Compound & Symmetry & Theory & Highest longitudinal piezoelectric constant e [C/m2] & Largest longitudinal piezoelectric charge coefficient [pC/N] & Largest shear piezoelectric modulus d [pC/N] & Magnitude of the hydrostatic piezoelectric coefficient d$_h$ [pC/N] & Maximum longitudinal piezoelectric voltage coefficient g$_{33}$* [mV m/N] & Maximum k_t² [%] \\
\hline
ordered In$_{0.25}$Al$_{0.75}$Te & P6$_3$mc, #186 & r2SCAN+rVV10 and r2SCAN & 0.09 & 3.3 & 3.0 & 3.1 & 56.3 & 0.5 \\